Simulation summary

| formula | case | method | remark | Gibbs energy of activation at 25 °C taken as the largest increase from the reactants or any preceding minimum [kJ mol⁻¹] | log10 of the Eyring rate constant per bond (s⁻¹) at 25 °C and 1 M etchant |
|---|---|---|---|---|---|
| the aqueous cleavage of the Si-Si bond of SiH(NH2)2-SiH3 (a cluster model of silicon-rich nitride) by HF | 3 further explicit waters, etchant at 1 mol/L, associative path | DLPNO-CCSD(T)/CBS//B3LYP-D4 plus ωB97M-V/SMD solvation | this method missed its lab check; probably overstates the barrier, as another protonated group would leave first | 66.7 | 1.1 |
| Si–O bond cleavage of SiH(CH3)2–OSiH3 by the F⁻ anion in aqueous solution (cluster model of a silylated oxide or low-k dielectric film) | 3 further explicit waters, etchant at 1 mol/L, associative path | r2SCAN-D4/SMD//B3LYP-D4 | this method missed its lab check | 64.2 | 1.6 |